DFT results

| Compound | Symmetry | Theory | Result |
|---|---|---|---|
| Mo2 V1 | P2<sub>1</sub>/m | PBEsol | heat of formation -0.09 eV per atom |
| Fe1 Mn1 Ta2 | Fm-3m | LDA (VWN) | N(E) within ~0.2 eV of E<sub>F</sub> 0.784 states/eV per atom; avg. Fermi velocity v<sub>F</sub> 3.298 10⁵ m/s; spin polarization near the Fermi level 59.96 %; largest atomic spin magnetic moment 0.837 μ_B |